Computed values

| Formula | Space group | System | Functional | Remark | Result | lab value |
|---|---|---|---|---|---|---|
| ZrNbW₂N₄ | Pmm2, No. 25 | - | PET-OMat-S (machine-learned potential) | - | lowest optical phonon at the zone centre (negative if imaginary) 153.8 cm⁻¹ | - |
| Hf2TiGeO8 | C222 | - | G0W0+BSE | - | binding energy of the lowest direct exciton 0.988 eV; energy of the lowest bright exciton 4.451 eV; refractive index at 589 nm with excitons 2.128 | - |
| Ti₃GeO₈ | C222, No. 21 | - | PBEsol | - | bulk modulus 191 GPa | - |
| ordered Cd₀.₅Zn₀.₅S₀.₇₅Te₀.₂₅ | R3m, No. 160 | (0001) in-plane biaxial strain of -3% | r2SCAN | - | energy relative to the unstrained cell 14.70 meV/atom; mean in-plane stress, positive in tension -3.303 GPa | - |
| ordered Cs₀.₅Rb₀.₅In₀.₅Ga₀.₅O₂ | I4̄, No. 82 | at 3 GPa | r2SCAN | - | lowest optical phonon at the zone centre (negative if imaginary) 75.53 cm⁻¹; mean electronic relative permittivity 3.362; long-wavelength refractive index (mean over directions) 1.834; birefringence (extraordinary less ordinary index) -0.042 | - |
| MgBi2O6 | C2/m | - | HISS+SOC | - | volume 13.2 Å³/atom | - |
| Hf₂CS | R3̄m, No. 166 | - | PBEsol | - | elastic Debye temperature 416.0 K | - |
| Al3GaSe2S2 | Pm | - | r²SCAN+D3(BJ) | - | hole mass (harmonic mean over directions) 0.519 m_e; highest zone-centre vibration of the computed cell 478.0 cm⁻¹; energy of mixing from Ga2SeS and Al2SeS in the P2/m structure -11.40 meV/atom | - |
| AgZnVO₄ | I4̄, No. 82 | +1.6% biaxial strain in (100), no Poisson relaxation | r2SCAN | - | energy relative to the unstrained cell 3.396 meV/atom; mean in-plane stress, positive in tension 2.157 GPa | - |
| Co2Zn2Si | P-3m1 | - | r2SCAN | - | resistivity times mean free path, ρλ (along c) 22.71 10⁻¹⁶ Ω m² | - |
| wurtzite ZnS | - | +0.75% axial strain in the [11̄00] direction | r2SCAN | - | mean lattice thermal conductivity at 300 K 33.50 W/(m K); lattice thermal conductivity across the c axis at 300 K 33.58 W/(m K); lattice thermal conductivity along the c axis at 300 K 33.35 W/(m K); mean lattice thermal conductivity at 300 K with a single isotope of each element 36.95 W/(m K) | unstrained ZnS (phase not stated): thermal conductivity = 27 W/(m K) (polycrystal, CVD, multispectral grade); unstrained ZnS (wurtzite, P63mc): thermal conductivity = 27 W/(m K) (in the basal plane); unstrained ZnS (zincblende, F-43m): thermal conductivity = 0.264 W/(cm K), or 26.4 W/(m K) (273 K) |
| La₂PtAu | P4/mmm, No. 123 | - | HISS | - | calculated band gap 0.00 eV | - |
| PtIrNi2Al4 | Pmm2 | - | PBEsol | without LO-TO splitting | top optical phonon 353 cm-1 | - |
| SrHg₃Ga | I4mm, No. 107 | - | HSEsol | - | density of states within about 0.2 eV of the Fermi level 0.360 states/eV per atom | - |
| β-NiAl | - | - | rVV10+SOC | without LO-TO splitting | top optical phonon 295 cm-1 | - |
| Ca₃Zn₅S₅Se₃ | P3m1, No. 156 | - | r2SCAN | - | volume 24.7 Å³/atom | - |
| BiAsSe3 | R3m | at 3 GPa | MACE-MPA-0+D3(BJ) (machine-learned potential) | - | lowest optical phonon at the zone centre (negative if imaginary) 62.01 cm⁻¹ | - |
| Sr₂ScNbO₆ | R3̄, No. 148 | - | r2SCAN | without LO-TO splitting | top optical phonon 822 cm-1 | - |
| CuAuZnPbSe4 | I-4 | - | r2SCAN | - | lowest optical phonon at the zone centre (negative if imaginary) 25.80 cm⁻¹ | - |
| Li₂MgPbSe₃S | P1, No. 1 | - | PET-OMAD-S (machine-learned potential) | without LO-TO splitting | top optical phonon 378 cm-1 | - |
| D022 TaPd₃ | I4/mmm, No. 139 | - | PBEsol | - | resistivity from phonons at 300 K (in the basal plane) 8.872 μΩ cm; resistivity from phonons at 300 K (along c) 11.87 μΩ cm; electron-phonon coupling constant λ 0.170; electrons' mean free path at 300 K 16.27 nm | - |
| ordered MgGe₀.₅Sn₀.₅ | I4/mmm, No. 139 | - | optB86b-vdW | doubtful | Drude plasma energy (along c) 7.560 eV | - |
| HfTaNb | Imma, No. 74 | same cell size and shape as HfTaW | r2SCAN | doubtful | phonon-limited resistivity at 300 K 110.1 μΩ cm | - |
| Lu₃Ru₂In | P4/mmm, No. 123 | - | r2SCAN | - | density of states within about 0.4 eV of the Fermi level 0.449 states/eV per atom; highest zone-centre vibration of the computed cell 171.8 cm⁻¹ | - |